Calculated properties

compound	space group	functional	remark	result
Rb2TiO2(OH)2	No. 15	r2SCAN	-	hole self-trapping energy 0.93 eV; depth of the self-trapped hole's level 2.22 eV; depth of the level of a hole self-trapped on O 2.22 eV
MgS2O3	Pnma	r2SCAN	-	hole self-trapping energy 1.20 eV; depth of the self-trapped hole's level 2.48 eV
Li2BeGeS4	No. 82	r2SCAN	-	hole self-trapping energy 0.04 eV; depth of the self-trapped hole's level 0.94 eV
Ca10V6O25	P-6	r²SCAN+rVV10	-	hole self-trapping energy 0.91 eV; depth of the self-trapped hole's level 1.79 eV
Cs6K3Al3H4F14	Immm	r2SCAN	-	hole self-trapping energy 0.92 eV; depth of the self-trapped hole's level 2.86 eV
CdZn3(NH2)2F6	No. 31	r2SCAN	-	hole self-trapping energy 1.06 eV; depth of the self-trapped hole's level 2.50 eV
(HCl)(PF5)7	No. 38	r²SCAN+rVV10	-	hole self-trapping energy 1.34 eV; depth of the self-trapped hole's level 3.46 eV
wurtzite zinc telluride	No. 186	r²SCAN+rVV10	no self-trapped carrier was found	hole self-trapping energy 0.00 eV
Sr6YAl(BO3)6	No. 148	r2SCAN	-	hole self-trapping energy 0.97 eV; depth of the self-trapped hole's level 2.29 eV
Ag2Au4Ga3Al3O12	No. 12	r2SCAN	no self-trapped carrier was found	hole self-trapping energy 0.00 eV
Si3TeO9	No. 176	r2SCAN	-	hole self-trapping energy 0.64 eV; depth of the self-trapped hole's level 1.99 eV
NaBa3NbO6	R-3c	r2SCAN	-	hole self-trapping energy 0.68 eV; depth of the self-trapped hole's level 1.92 eV
BeMoO4	Pm-3n	r2SCAN	-	hole self-trapping energy 0.60 eV; depth of the self-trapped hole's level 1.45 eV
calcium metatantalate	No. 60	r2SCAN	-	hole self-trapping energy 0.75 eV; depth of the self-trapped hole's level 2.14 eV
MgSnF4	P-1	r2SCAN	-	hole self-trapping energy 0.91 eV; depth of the self-trapped hole's level 2.57 eV
Ge3SiO8	No. 14	r2SCAN	-	hole self-trapping energy 0.13 eV; depth of the self-trapped hole's level 0.91 eV
orthorhombic LaYO3	Pnma	r2SCAN	-	hole self-trapping energy 0.53 eV; depth of the self-trapped hole's level 1.94 eV
Nb4O9(O2)	No. 1	r2SCAN	-	hole self-trapping energy 0.99 eV; depth of the self-trapped hole's level 2.01 eV
Mg3Mo2O9	No. 62	r2SCAN	-	hole self-trapping energy 1.07 eV; depth of the self-trapped hole's level 2.22 eV
Ba3Al3TaSi2O14	No. 150	r2SCAN	-	hole self-trapping energy 0.96 eV; depth of the self-trapped hole's level 2.40 eV
lithium nitrate	No. 167	r2SCAN	-	hole self-trapping energy 0.96 eV; depth of the self-trapped hole's level 2.07 eV
strontium aluminate	No. 11	r2SCAN	-	hole self-trapping energy 0.76 eV; depth of the self-trapped hole's level 2.31 eV
spinel magnesium orthosilicate	-	r2SCAN	-	hole self-trapping energy 0.86 eV; depth of the self-trapped hole's level 2.25 eV
Li3CuCl4	Pmn21	r2SCAN	-	hole self-trapping energy 0.45 eV; depth of the self-trapped hole's level 1.02 eV
Al2(TeO3)3	No. 176	r²SCAN+rVV10	-	hole self-trapping energy 0.61 eV; depth of the self-trapped hole's level 1.92 eV
strontium zinc oxide	No. 62	r2SCAN	-	hole self-trapping energy 0.21 eV; depth of the self-trapped hole's level 0.70 eV
lime (CaO)	-	r2SCAN	-	hole self-trapping energy 0.18 eV; depth of the self-trapped hole's level 1.09 eV; depth of the level of a hole self-trapped on O 1.09 eV
Mg3Zn12GeF32	No. 65	r²SCAN+rVV10	-	hole self-trapping energy 1.60 eV; depth of the self-trapped hole's level 3.15 eV
CsIO3	R3m	r2SCAN	-	hole self-trapping energy 0.38 eV; depth of the self-trapped hole's level 1.80 eV
magnesium hydroxyfluoride	No. 62	r2SCAN	-	hole self-trapping energy 1.00 eV; depth of the self-trapped hole's level 2.84 eV
Mg4Be3ZnH16	No. 6	r2SCAN	-	hole self-trapping energy 0.55 eV; depth of the self-trapped hole's level 3.78 eV
Li3CuAl2O4F2	No. 164	r2SCAN	no self-trapped carrier was found	hole self-trapping energy 0.00 eV